DFT results

With AM05, we obtain for the Cd2OS (110) surface (Cmc21) (film thickness 10.5 Å) (remark: doubtful: the cells may differ in a second way, such as a distortion that only some of them made, so their differences needn't come from the stated change) a CBM depth below vacuum of 4.69 eV.
With r2SCAN, we obtain for a nitrogen atom occupying a sulfur lattice site (NS) (next to 1 Cu and 3 In) in copper indium sulfide (R3m) (sublattice concentration 1/14) a lattice constant a of 3.870 angstrom, a c-axis length of 19.00 angstrom, a ⟨d⟩ from the doped site to its 4 NNs of 2.121 angstrom and a change in cell volume per atom of -3.362 %.
Calculations on a neutral aluminum vacancy (VAl) (site 1 of 3) in SnAl4Au3Y2 (P-4m2) (periodic cell with 40 atoms) with LDA yield an electronic density of states near the Fermi level (within about 0.4 eV) of 0.389 states/eV per atom.
With HSE06, we obtain for La2Bi2O4TeSe (Pm) a calculated band gap of 2.49 eV.
With LDA, we obtain for the (001) surface of IrCo6Ni5 (Immm) (5.2 Å film) an electronic density of states near the Fermi level (within about 0.2 eV) of 1.871 states/eV per atom, a spin polarization P close to the Fermi level of -61.75 % and a maximum spin magnetic moment on a single atom of 1.849 μB.
Calculations on a neutral silver vacancy (VAg) in Al2Cu3Ag (P3m1) (54-site supercell, all Δμ = 0 relative to the elemental phases) with r2SCAN+SOC (remark: doubtful: it includes the strain energy of another functional's geometry) yield a ΔEf of 0.48 eV.
Calculations on the (110) surface of Nb5WMn4 (P4/mmm) (8.7 Å film) with r2SCAN+rVV10 yield an electronic density of states near the Fermi level (within about 0.2 eV) of 0.757 states/eV per atom, a spin polarization P close to the Fermi level of -9.42 % and a maximum spin magnetic moment on a single atom of 3.252 μB.
Calculations on InMoO4 (Cmmm) with GAM (remark: doubtful) yield an effective mass of electrons of 1.65 m0.
Calculations on V2Ag3LiK2O8 (P-4) with TASK (remark: doubtful) yield a directionally averaged hole effective mass (harmonic mean) of 1.972 m0.
Calculations on AgPdYMg (F-43m) with r2SCAN yield an E_f of -0.54 eV atom⁻¹.
With MACE-MPA-0 (machine-learned potential), we obtain for Ni2RuW (I4/mmm) a second-order elastic constant C44 of 158.1 GPa, a Poisson's ratio (Hill) of 0.333, a polycrystalline longitudinal sound velocity of 5.686 km/s, a S-wave velocity of the polycrystalline material of 2.843 km/s and a Debye temperature (elastic) of 406.7 K.
With r2SCAN50, we obtain for a neutral Ga vacancy in GaAl4N5 (Cm) (50-atom cell) a calculated E_LUMO − E_HOMO of 3.615 eV, a net μ_spin per cell of 3 μB and a maximum spin magnetic moment on a single atom of 0.618 μB.
Calculations on Hg2BeTe3 (Cmc21) with PBEsol yield a S-wave velocity of the polycrystalline material of 1.635 km/s and a Debye temperature (elastic) of 176.4 K.
Calculations on the Zr4C3P (11-20) surface (R-3m) (film thickness 8.4 Å) with r2SCAN yield an electron work function of 3.69 eV.
With HSE06, we obtain for a neutral copper antisite on the platinum site (CuPt) in AlCu2Pt (I-4m2) (periodic cell with 32 atoms) an electronic density of states near the Fermi level (within about 0.4 eV) of 0.276 states/eV per atom.
With PBEsol, we obtain for TlErSe2 (R-3m) a calculated band gap of 0.00 eV.
Calculations on V3MnIr4 (Cmmm) with PBEsol yield a lattice constant a of 7.224 angstrom, a b-axis lattice constant of 7.676 angstrom and a c-axis length of 3.826 angstrom.
Calculations on the HfCu2Se3 (110) surface (C2/m) (film thickness 11.2 Å) with HSE06 yield an avg. NN distance rNN of 2.413 angstrom, a distance between the top and bottom atomic planes of the slab of 11.90 angstrom and a minimum distance between any two atoms of 2.337 angstrom.
Calculations on PdCs2H2 (Pnnm) with LDA (remark: doubtful: it includes the strain energy of another functional's geometry) yield an E_f of -0.30 eV atom⁻¹.
Calculations on the (11-20) surface of BaTiH4 (R-3m) (5.2 Å film) with BLYP yield an electronic density of states near the Fermi level (within about 0.2 eV) of 0.451 states/eV per atom.
Calculations on a gallium atom occupying a germanium lattice site (GaGe) in AgMg2GeTe4 (I-42m) (sublattice concentration 1/5) with r2SCAN yield a substitutional energy of -1.51 eV.
With PBEsol, we obtain for the Fe4NbB2 (100) surface (Cmmm) (film thickness 5.0 Å) a γ_surf of 3.57 J/m^2.
With r2SCAN, we obtain for ZnCdMgTe3 (Cm) an E_f of -0.72 eV atom⁻¹.
Calculations on CrTiHf4C4 (C2/m) with AM05 yield an electronic density of states near the Fermi level (within about 0.4 eV) of 0.600 states/eV per atom.